Simulation summary

compound & symmetry & case & theory & γ$_{surf}$ [J m-2] \\
\hline
BaIn2As2 & P2/m & (210) surface & r²SCAN & 0.42 \\